DFT results

pyrochlore Y2Ge2O7
functional: evGW0
calculated bandgap energy: 6.10 eV

In3(PO4)2 in I-43d
functional: HSE06
calculated bandgap energy: 4.56 eV

La2MgTe4 in I-42d
functional: G0W0 with spin-orbit coupling
calculated bandgap energy: 1.63 eV

Zn2C8O8N12H20ICl3 in P1
functional: HSE06+D3
calculated bandgap energy: 5.35 eV

Ho2Mn2O7 pyrochlore
functional: r²SCAN
remark: 4f levels left out
calculated bandgap energy: 1.82 eV

BiAuS2 in P21/m
functional: r²SCAN+rVV10
calculated bandgap energy: 1.14 eV

AlGeSe3 in R-3
functional: r²SCAN+D4
calculated bandgap energy: 1.78 eV

ScInS3 in I41md
functional: r²SCAN
calculated bandgap energy: 1.31 eV

WMo3Sb4O4F36 in P1
functional: HSE06
calculated bandgap energy: 5.47 eV

CuGePSe in Pmm2, no spin
functional: r²SCAN
calculated bandgap energy: 0.00 eV

LiSi3P3 in Pmc2_1
functional: DD-r²SCANH
calculated bandgap energy: 1.72 eV

NaMgBO3 in C2/c
functional: HSE06
calculated bandgap energy: 5.66 eV

Sr2SiTe2Se2 in P21/m
functional: HSE06
calculated bandgap energy: 1.68 eV

Sb2Te2S in R-3m
functional: evGW0
calculated bandgap energy: 0.51 eV

K2Cu2ThTe4 in C2/m
functional: DD-r²SCANH with spin-orbit coupling
calculated bandgap energy: 1.25 eV

Th3NbC4 in Pm-3m
functional: r²SCAN+rVV10
calculated bandgap energy: 0.00 eV

CaGeN in P-3m1
functional: HSE06
calculated bandgap energy: 0.00 eV

Y7Cu3Te12 in P1
functional: HSE06
calculated bandgap energy: 1.10 eV

Tl2Zr3Se6 in C2/m
functional: HSE06
calculated bandgap energy: 0.00 eV

Pb23HgO24 in Amm2
functional: r²SCAN+rVV10
calculated bandgap energy: 1.32 eV

B-Nb2O5 in C2/c
functional: DD-r²SCANH with spin-orbit coupling
calculated bandgap energy: 4.51 eV
experiment: Nb2O5 (amorphous): band gap 3.4 eV

TaSi15C16 in Cm
functional: r²SCAN
calculated bandgap energy: 0.00 eV

CdInCrS4 in Imma
functional: r²SCAN+rVV10
calculated bandgap energy: 1.62 eV

CuZn4Sn3P16O48 in P1
functional: HSE06
calculated bandgap energy: 2.39 eV